DFT results

the reaction SiH3OC(CH3)(CHC(CH3)(O))* → acac* + SiH3* on Co(0001) (acac: acetylacetonate) was studied in harmonic transition-state theory on r²SCAN+rVV10//rev-vdW-DF2 (remark: the same calculation in rev-vdW-DF2 missed its lab check on barriers; the path may rise further; it probably has a faster way to split; only an estimate, as no saddle converged; further bonds break past the saddle), where its common logarithm of the rate constant of the back reaction in s⁻¹ per site, at 300 °C and unit coverages equals -5.3 and its common logarithm of the reaction probability per molecule striking the surface from the gas at 300 °C equals 0.0.

Within harmonic transition-state theory on optB88-vdW//rev-vdW-DF2, the reaction Ti(NH)F3* → Ti(HF)NF2* on N/Ti-terminated TiN(100) (remark: the same calculation in rev-vdW-DF2 missed its lab check on barriers; a bond is so stretched that an adsorbate may be little more than its pieces) is found to have a lg(k_rev/s⁻¹) at 300 °C of 11.8.

Within harmonic transition-state theory on RPBE//rev-vdW-DF2, the reaction TiCpCl* → TiCl* + (Cp)* on Al-terminated γ-TiAl(110) (remark: the saddle has no imaginary mode on a rigid slab; may include the slab's own magnetism) is found to have a common logarithm of the rate constant of the back reaction in s⁻¹ per site, at 300 °C and unit coverages of 8.9.

detachment of NO from surface-bound Mo(NO), with both NO and Mo staying adsorbed, on Mo(110) was studied in harmonic transition-state theory on RPBE//rev-vdW-DF2, where its common logarithm of the rate constant of the back reaction in s⁻¹ per site, at 300 °C and unit coverages equals 7.8.

the reaction H2* → 2 H* on Ru(0001) precovered with 0.6 cymene per nm² (1.59 nm² cell, cymene: p-cymene) was studied in harmonic transition-state theory on optB88-vdW//rev-vdW-DF2 (remark: the same calculation in rev-vdW-DF2 missed its lab check on clean surfaces' barriers), where its common logarithm of the rate constant of the back reaction in s⁻¹ per site, at 300 °C and unit coverages equals 8.2 and its common logarithm of the reaction probability per surface collision from the gas phase at 300 °C, layer blocking not included equals 0.0.

SiClI* → SiI* + Cl* on Ni/Si-terminated NiSi(111) was studied in harmonic transition-state theory on r²SCAN+rVV10//rev-vdW-DF2 (remark: the same calculation in rev-vdW-DF2 missed its lab check on barriers; no saddle, as the path falls straight to the products; further bonds break past the saddle), where its common logarithm of the rate constant of the back reaction in s⁻¹ per site, at 300 °C and unit coverages equals 3.0.

Within harmonic transition-state theory on rev-vdW-DF2, SiClI₃* -> SiClI₂* + I* on δ-Ni₂Si(100) with Ni termination, in the b < a < c setting (remark: this method missed its lab check on barriers; a bond is so stretched that an adsorbate may be little more than its pieces; the saddle has no imaginary mode on a rigid slab; the barrier may be too low, as DFT didn't follow the whole path; the saddle is mainly another motion than the bond's breaking) is found to have a common logarithm of the rate constant of the back reaction in s⁻¹ per site, at 300 °C and unit coverages of -6.9.

Within harmonic transition-state theory on optB88-vdW//rev-vdW-DF2, the dissociation step *CH₃NCH → *CH₃ + *HCN on the (0001) facet of Ti₅Si₃ terminated by both Si and Ti (remark: the same calculation in rev-vdW-DF2 missed its lab check on barriers; the program warned about an electronic state; its magnetic state may differ from rev-vdW-DF2's) is found to have a common logarithm of the rate constant of the back reaction in s⁻¹ per site, at 300 °C and unit coverages of -10.6.

AlHCl* → AlCl* + H* on Al/Rh-terminated RhAl(110) was studied in harmonic transition-state theory on rev-vdW-DF2 (remark: this method missed its lab check on barriers), where its common logarithm of the rate constant of the back reaction in s⁻¹ per site, at 300 °C and unit coverages equals 11.9.

Within harmonic transition-state theory on optB88-vdW//rev-vdW-DF2, SiH₂Cl₂* dissociation to SiH₂Cl* + Cl* at the (111) surface of nickel (remark: the same calculation in rev-vdW-DF2 missed its lab check on barriers; it probably has a faster way to split; only an estimate, as no saddle converged; a reactant or product has no intact minimum) is found to have a common logarithm of the rate constant of the back reaction in s⁻¹ per site, at 300 °C and unit coverages of -2.8.

SiHBr₃(ads) → SiBr₃(ads) + H(ads) on hexagonal MoSi₂(101̄1) (Si termination) was studied in harmonic transition-state theory on rev-vdW-DF2 (remark: this method missed its lab check on barriers; the surface itself rearranges; DFT didn't follow the whole path), where its common logarithm of the rate constant of the back reaction in s⁻¹ per site, at 300 °C and unit coverages equals 3.6.

AlH(CH₃)₂Cl* → Al(CH₃)₂Cl* + H* on Al/Ir-terminated IrAl(110) was studied in harmonic transition-state theory on optB88-vdW//rev-vdW-DF2 (remark: the same calculation in rev-vdW-DF2 missed its lab check on barriers), where its common logarithm of the rate constant of the back reaction in s⁻¹ per site, at 300 °C and unit coverages equals 10.7.

Within harmonic transition-state theory on r²SCAN+rVV10//rev-vdW-DF2, splitting of chemisorbed SiHF into adsorbed SiF and a hydrogen adatom on Si-terminated TaSi₂(101̄2) (remark: the same calculation in rev-vdW-DF2 missed its lab check on barriers) is found to have a common logarithm of the rate constant of the back reaction in s⁻¹ per site, at 300 °C and unit coverages of 10.2.

the reaction Al(CH3CH(CH2)CH3)3Cl* + ScCp2* → Sc(CH3CH(CH2)CH3)Cp2* + Al(CH3CH(CH2)CH3)2Cl* on Al/Sc-terminated Al3Sc(111) was studied in harmonic transition-state theory on RPBE//rev-vdW-DF2 (remark: a pose with a barely broken bond is lower), where its common logarithm of the rate constant of the back reaction in s⁻¹ per site, at 300 °C and unit coverages equals -3.3.

the elementary step SiH₂OC(CH₃)(CHC(CH₃)(O))* → SiHOC(CH₃)(CHC(CH₃)(O))* + H* over the Ir(211) slab was studied in harmonic transition-state theory on RPBE//rev-vdW-DF2 (remark: the saddle is mainly another motion than the bond's breaking), where its common logarithm of the rate constant of the back reaction in s⁻¹ per site, at 300 °C and unit coverages equals 0.6.

the reaction Ti(cyclo[CCHCHCHCH])* → Ti* + cyclo[CCHCHCHCH]* on Si-terminated C54-TiSi2(111) was studied in harmonic transition-state theory on RPBE//rev-vdW-DF2 (remark: the surface itself rearranges), where its common logarithm of the rate constant of the back reaction in s⁻¹ per site, at 300 °C and unit coverages equals 12.0.

the PtCl₂(CO)₂(a) + SiH₃(a) → PtCl(CO)₂(a) + SiH₃Cl(a) step at the silicon-terminated (011) plane of PtSi (indexed with b < a < c) was studied in harmonic transition-state theory on optB88-vdW//rev-vdW-DF2 (remark: the same calculation in rev-vdW-DF2 missed its lab check on barriers; a bond is so stretched that an adsorbate may be little more than its pieces; the barrier may be far too high, as the path may not begin at the reactant's lowest pose; further bonds break past the saddle), where its common logarithm of the rate constant of the back reaction in s⁻¹ per site, at 300 °C and unit coverages equals 8.8.

H elimination from cyclo[CH₂CH₂CH₂CH₂CH₂]* to give cyclo[CH₂CH₂CH₂CH₂CH]* + H* on the Si-terminated (011) face of RhSi in the MnP structure (b < a < c) was studied in harmonic transition-state theory on RPBE//rev-vdW-DF2, where its common logarithm of the rate constant of the back reaction in s⁻¹ per site, at 300 °C and unit coverages equals 1.8 and its common logarithm of the reaction probability per molecule striking the surface from the gas at 300 °C equals -16.3.

the surface reaction Ta(C₂H₅)(CH₃)₃Cl* + H* → Ta(CH₃)₃Cl* + C₂H₆* on the Al-terminated Al₃Ta(110) surface was studied in harmonic transition-state theory on RPBE//rev-vdW-DF2 (remark: only an estimate, as no saddle converged), where its common logarithm of the rate constant of the back reaction in s⁻¹ per site, at 300 °C and unit coverages equals -10.2.

Within harmonic transition-state theory on RPBE//rev-vdW-DF2, decomposition of adsorbed RhH(PF₃)₄ to adsorbed RhH(PF₃)₃ and adsorbed PF₃ on Rh(111) with 5.1 preadsorbed P atoms per nm² (A = 1.57 nm²) (remark: the surface itself rearranges) is found to have a common logarithm of the rate constant of the back reaction in s⁻¹ per site, at 300 °C and unit coverages of 1.5.

Within harmonic transition-state theory on RPBE//rev-vdW-DF2, splitting of chemisorbed Nb(CH₃)₃Cl₂ into adsorbed Nb(CH₂)(CH₃)₂Cl₂ and a hydrogen adatom on Si-terminated NbSi₂(101̄2) (remark: a bond is so stretched that an adsorbate may be little more than its pieces; the barrier may be too low, as DFT didn't follow the whole path) is found to have a common logarithm of the rate constant of the back reaction in s⁻¹ per site, at 300 °C and unit coverages of -1.9.

Within harmonic transition-state theory on rev-vdW-DF2, the elementary step CH₂NH₂* → CH₂NH* + H* on β-Mo₂N(001) (Mo/N termination) (remark: this method missed its lab check on barriers) is found to have a common logarithm of the rate constant of the back reaction in s⁻¹ per site, at 300 °C and unit coverages of -1.0.

SiClI₂* → SiI₂* + Cl* on Co/Si-terminated CoSi₂(110) was studied in harmonic transition-state theory on RPBE//rev-vdW-DF2 (remark: an adsorbate has partly split), where its common logarithm of the rate constant of the back reaction in s⁻¹ per site, at 300 °C and unit coverages equals 10.3.

cyclopentadienyl transfer from adsorbed Al(CH₃CH(CH₂)CH₃)(Cp) to the Al/Co-terminated CoAl(110) surface to leave adsorbed Al(CH₃CH(CH₂)CH₃) was studied in harmonic transition-state theory on rev-vdW-DF2 (remark: this method missed its lab check on barriers), where its common logarithm of the rate constant of the back reaction in s⁻¹ per site, at 300 °C and unit coverages equals 10.1.

Within harmonic transition-state theory on rev-vdW-DF2, the surface reaction AlH(CH₃)₂(a) → AlH(CH₃)(a) + CH₃(a) on Al-terminated θ-CuAl₂(001) prefunctionalized with 2.2 acac groups/nm² (1.83 nm² cell, acac: acetylacetonate) (remark: this method missed its lab check on clean surfaces' barriers; the surface itself rearranges; the layer rearranges into a higher form than its reference, and a lower one may exist; the layer has a lower arrangement that the search missed; counts from the reactant's rearranged layer) is found to have a common logarithm of the rate constant of the back reaction in s⁻¹ per site, at 300 °C and unit coverages of 9.2.

Within harmonic transition-state theory on RPBE//rev-vdW-DF2, the reaction SiFI3* → SiFI2* + I* on Ru/Si-terminated CsCl-type RuSi(110) (remark: the saddle is mainly another motion than the bond's breaking) is found to have a common logarithm of the rate constant of the back reaction in s⁻¹ per site, at 300 °C and unit coverages of -4.7 and a common logarithm of the reaction probability per molecule striking the surface from the gas at 300 °C of -9.0.

the decomposition of surface-bound Si₃H₈ to surface-bound SiH₃SiH₂ and SiH₃ on silicon-terminated Mo₃Si(110) was studied in harmonic transition-state theory on rev-vdW-DF2 (remark: this method missed its lab check on barriers; an adsorbate has partly split; an earlier saddle may be higher; it probably has a faster way to split), where its common logarithm of the rate constant of the back reaction in s⁻¹ per site, at 300 °C and unit coverages equals -0.2.